Computed values

With RPBE, we obtain for the (100) surface of UZr3C4 (I4/mmm) an adsorption energy of intact NH3 (RPBE) of -0.54 eV.